Crystal; System; Method; Remark; Result
B diffusion along the Σ5 (001) twist grain boundary in bcc W; -; RPBE; the same calculation in r2SCAN missed its lab check; "barrier to interstitial diffusion of B along [310] 2.01 eV; barrier to interstitial diffusion of B along [-130] 1.99 eV"
B diffusion along the coincidence interface of Ru(0001) with Si-terminated 3C-SiC(111); matched at 4:3 surface cells, rotated by 30°, SiC strained by 1.4% and 1.4%; r²SCAN; "this method missed its lab check; an idealized interface"; "barrier to interstitial diffusion of B along [2-1-10] 2.15 eV; barrier to interstitial diffusion of B along [01-10] 2.15 eV"